According to r2SCAN+rVV10 on rescaled r2SCAN geometries, Br trapped at a vacancy of Al in CuAl2 in I4/mcm (Br next to 6 Al and 4 Cu, including the vacancy's formation, Br taken from HBr with release of H2, removed Al referred to the pure element) (remark: not checked against measurements) has a heat of solution without zero-point correction of 2.28 eV and a dissolution energy with r2SCAN zero-point correction of 2.28 eV.